Simulation summary

Formula, Symmetry, System, Theory, Remark, Result
bixbyite In2O3, -, carbon–silicon complex (CO–SiIn), HSE, the host may rearrange around C_O–Si_In(+7); C_O–Si_In(+7) may not be converged; C_O(+6) may not be converged, E_bind (> 0 is attractive) for Fermi level at the host's own trapped hole's level -0.20 eV
Cu0.375Ag0.625AlS2, I-42d, disordered solid solution, r²SCAN, -, E_mix 12.7 meV atom⁻¹; interaction parameter of mixing Ω_mix 0.216 eV per shared site; calculated density 3.77 g/cm3; relative volume deviation from Vegard's law -0.2 %
IrCs2Cl6, Fm-3m, "(331)-oriented surface, top layer 2 Cl, then CsCl", r²SCAN+rVV10, -, calculated E_gap at the surface 0.12 eV
BeAs2, C2/c, "sulfur incorporated on the arsenic sublattice (SAs), 8f (0.17, 0.06, 0.93)", r²SCAN with HSE06 band edges, -, transition level ε(+1/0) measured from the VBM 0.41 eV; donor ionization energy (+1/0) 0.60 eV
MoO2(NO3)2, P21/c, "(001) surface, ending in O over N, from the bulk band edges", HSE, -, valence band maximum below the vacuum level 9.45 eV
Ba3B2O6, R-3c, "(01-12)-oriented surface, top layer O, then Ba, from the bulk band edges", r²SCAN, -, valence band maximum below the vacuum level 4.77 eV
BiAlNi2Ti2, I-42d, "bismuth vacancy defect (VBi), at the chemical potential limit most favorable to the defect", r²SCAN with HSE06 band edges, -, charge-state +1 formation energy (EF at the VB maximum) 3.64 eV; charge-state 0 formation energy (EF at the VB maximum) 4.10 eV; charge-state -3 formation energy (EF at the VB maximum) 6.28 eV
Ba9Ge4O, I4/m, "(100)-oriented surface, top layer Ge, then Ba, from the bulk band edges", HSE, -, electron affinity χ 2.35 eV
In4As3Te, I-42m, "(001)-oriented surface, top layer half a plane of As, then 2 In", r²SCAN+rVV10, -, change in distance of the outermost As atoms from the slab midplane on relaxation -0.25 angstrom
CrLaSe3, Pnma, "neutral lanthanum vacancy defect (VLa), under lanthanum-rich conditions", r²SCAN, -, ΔEf 5.91 eV
Y6TeO12, R-3, magnesium incorporated on the yttrium sublattice (MgY), r²SCAN with HSE06 band edges, -, emission bandwidth at 300 K for electron capture by a center of charge 0 0.73 eV
antiperovskite AlSc3C, -, "(111)-oriented surface, top layer half a plane of C, then Sc3Al", r²SCAN, -, work function Φ 4.32 eV
Bi2ZnBa2, Ibam, bismuth vacancy defect (VBi), HSE, further charges may be stable, transition level ε(+1/0) measured from the VBM 0.53 eV; donor ionization energy (+1/0) 0.02 eV
Mg3Y2La3, Immm, "(013)-oriented surface, top layer La, then La and La", r²SCAN, -, work function Φ 2.71 eV
Nb0.75Ti2.25Se4, P63/m, disordered solid solution, r²SCAN, -, formation energy per atom -1.27 eV atom⁻¹
NiV2O10P2, P21/c, "(10-1)-oriented surface, top layer V, then 2 O", r²SCAN+U, -, surface formation energy 1.22 J/m2